a free-standing (011) film of 8 cation layers cut from polar orthorhombic (Pca21) Hf0.5Zr0.5O2, polar axis c, Hf and Zr in alternate planes, with 1 × (OH⁻ added on the positive face and H⁺ added on the negative face) per 37 Å² cell / HSE06 on r2SCAN+rVV10 geometries (remark: not checked against measurements; the bare film is only metastable; sensitive to the arrangement of H) / ionisation potential shift relative to the clean slab (measured from the bulk valence band maximum, averaged over the two faces): 0.57 eV
freestanding (010)-oriented ZrO₂ thin film 6 cation layers thick, cut from the ferroelectric orthorhombic Pca2_1 phase, polar axis c, with 2 H2O taken up on each face per 27 Å² cell / r2SCAN+rVV10 (remark: not checked against measurements; the bare film is only metastable; sensitive to the arrangement of H) / ionisation potential shift relative to the clean slab (measured from the bulk valence band maximum, averaged over the two faces): -0.45 eV
a free-standing (210) film of 4 cation layers cut from brookite (Pbca) TiO2, indexed on a 9.2 × 5.4 × 5.1 Å cell, with 7 H2O taken up on each face per 73 Å² cell / one-shot HSE06 on r2SCAN+rVV10 orbitals and geometries (remark: not checked against measurements; some molecules are loosely bound and turn easily; sensitive to the arrangement of H) / ionisation potential shift relative to the clean slab (measured from the bulk valence band maximum, averaged over the two faces): -0.77 eV
freestanding (011)-oriented HfO₂ thin film 8 cation layers thick, cut from the ferroelectric orthorhombic Pca2_1 phase, polar axis c, with 1 × (O replaced by 2 F) on each face per 37 Å² cell / one-shot HSE06 on r2SCAN+rVV10 orbitals and geometries (remark: not checked against measurements; the bare film is only metastable; it may have no barrier to the lower form; only metastable) / ionisation potential shift relative to the clean slab (measured from the bulk valence band maximum, averaged over the two faces): 1.84 eV